| Formula | Space group | Case | Method | Remark | ΔH_f [eV atom⁻¹] |
|---|---|---|---|---|---|
| Zr4Ni4Si3Ge | Pm | - | r2SCAN | - | -0.91 |
| Zn6AgSc | Cmmm | ordered, space group Cmmm | SG4 | doubtful: it includes the strain energy of another functional's geometry | -0.12 |